Compound & Symmetry & System & Functional & Remark & Result \\
\hline
Sc6AsS4 & Cmcm & (001) surface, ending in half a plane of Sc over S and Sc & r²SCAN & - & surface energy per unit area 1.09 J/m² \\
GaP & - & interstitial Si (Siᵢ) diffusion, zinc-blende, q = +2 & r²SCAN & - & 3D migration barrier 0.99 eV \\
(100)-oriented AlCl₄Li surface & No. 14 & terminated by Cl over Cl and Al & r²SCAN & - & surface energy per unit area 0.11 J/m² \\
alpha-MoTe₂ & - & F dopant on a Te site & DD-RSH-CAM & - & emission FWHM at 300 K for electron capture in charge state +1 0.28 eV \\
ordered Hf₀.₅Zr₀.₅O₂ & No. 7 & vacancy-H pair (V_O–Hᵢ), an ordered alloy & PBE0 & - & binding energy for V_O²⁺ + Hᵢ¹⁺ -> (V_O-Hᵢ)³⁺ (> 0 is attractive) -0.13 eV; binding energy for V_O⁰ + Hᵢ¹⁻ -> (V_O-Hᵢ)¹⁻ (> 0 is attractive) 0.75 eV; binding energy for V_O¹⁻ + Hᵢ¹⁻ -> (V_O-Hᵢ)²⁻ (> 0 is attractive) 0.67 eV; binding energy for V_O²⁻ + Hᵢ¹⁻ -> (V_O-Hᵢ)³⁻ (> 0 is attractive) 0.56 eV \\
SiSe2 & I4/mcm & Se vacancy & r²SCAN+rVV10 with HSE06 band edges & - & emission linewidth at 300 K for hole capture by the -1 charge state 0.37 eV \\
MgO & Fm-3m & F on O's site next to Ga on Mg's site & HSE & - & binding energy for F_O¹⁺ + Ga_Mg¹⁺ -> (F_O-Ga_Mg)²⁺ (> 0 is attractive) -0.58 eV; binding energy for F_O¹⁺ + Ga_Mg¹⁻ -> (F_O-Ga_Mg)⁰ (> 0 is attractive) 1.40 eV \\
CDy₅Ge₃ & No. 193 & dilute B dopant on a C site & r²SCAN & Another defect let the crystal relax to a form that is 6 meV per atom lower, so the crystal may be unstable, though in a metal so small a gain may come from the sampling of k-points; with a chemical potential of -0.37 eV for the replaced atom & solution energy relative to the elemental solute -0.23 eV \\
NaO₃P & No. 2 & F dopant on an O site, site 2i at 0.13 0.73 0.51 & r²SCAN with HSE06 band edges & - & (1-/1+) charge transition level above the VBM 4.39 eV; (1-/1+) charge transition level below the CBM 2.81 eV \\
(001)-oriented MnSiY surface & No. 129 & terminated by Y over Si & r²SCAN & - & Y surface-atom displacement along the outward normal, referenced to the slab center -0.16 Å \\
double perovskite Ba₂O₆SbY & - & F dopant on an O site & HSE & - & (1-/1+) charge transition level above the VBM 4.10 eV; (1-/1+) charge transition level below the CBM 1.63 eV \\
Heusler GeMnPd₂ & No. 225 & - & r²SCAN & - & minimum palladium–germanium bond distance d_min 2.68 Å; minimum palladium–manganese bond distance d_min 2.68 Å \\